Calculated properties

* low-density amorphous InGaZnO₄ (5.53 g/cm³), O atom (bonded to 1 In, 1 Ga and 1 Zn; 3.92 Å from the defect) at interstitial H (charge -1; as a hydroxyl; nearest metals Ga at 2.4 Å, Zn at 2.5 Å, Ga at 2.7 Å, In at 2.9 Å and Zn at 3.0 Å): LAK on r2SCAN geometries (remark: such values missed their lab check; a learned potential made the glass; metals trap two of the electrons, and in HSE06 such forms are almost never as stable as charge +1; includes a lasting rearrangement of the glass) ¹⁷O NMR quadrupolar coupling parameter C_Q 4.84 MHz